According to rev-vdW-DF2, V₂WMoTe₈ in P6̄m2 has a net moment of 0.14 μB per atom.
At the PBE level, ordered Ta₁.₅Nb₀.₅O₅ in Pmm2 shows a hole mass (harmonic mean over directions) of 1.906 m_e.
According to WC, sodium germanate in Cmc2₁ (-1.5% biaxial strain in the (001) plane) has a hole mass (harmonic mean over directions) of 3.284 m_e.
At the MACE-MPA-0 (machine-learned potential) level, TaVN₂ in Cm (remark: doubtful: it relaxed to a cell whose proportions differ from the given one's by over 8%; without LO-TO splitting) shows a top optical phonon of 525 cm⁻¹.
According to PET-OMat-S (machine-learned potential), TaReS₄ in P6̄m2 (remark: doubtful: it includes the strain energy of another functional's geometry) has an energy of formation of -0.64 eV per atom.
According to PW91, CrSb in P63/mmc (started as wurtzite) has a density of states within about 0.4 eV of the Fermi level of 0.511 states/eV per atom, a spin polarisation near the Fermi level of 74.40 % and a largest spin moment on one atom of 2.958 μB. When CrSb (B8_1 (NiAs type), P63/mmc) is measured, the ordered moment is 2.7 μB (for Cr, given as 2S, below Neel point, neutron diffraction).
According to PW91, CdZnSe2 in R3m (+3% biaxial strain in the (0001) plane) has an energy relative to the unstrained cell of 12.70 meV/atom and a mean in-plane stress, positive in tension of 2.499 GPa.
At the PBEsol+D3 level, Ga₄AlNP₄ in R3m (remark: doubtful: it includes the strain energy of another functional's geometry) shows an energy of formation of -0.42 eV per atom.
According to LDA, GaMn in P4/mmm (on the lattice of NiMn) has a calculated band gap of 0.00 eV.
According to PBEsol, ScZnInO₄ in R3m (+1.5% shear strain between [0001] and [11-20]) has a calculated band gap of 1.83 eV.
At the SevenNet-0 (machine-learned potential) level, Mg₂GeSiO₆ in R3 shows an elastic constant C44 of 75.47 GPa, a Poisson's ratio (Hill average) of 0.274, a longitudinal speed of sound in a polycrystal of 8.416 km/s, a transverse speed of sound in a polycrystal of 4.695 km/s and an elastic Debye temperature of 732.6 K.
According to MACE-MPA-0 (machine-learned potential), CaCu5-type ThNi₅ (+1.5% biaxial strain in the (0001) plane, other dimensions held) has an energy relative to the unstrained cell of 6.609 meV/atom and a mean in-plane stress, positive in tension of 4.871 GPa.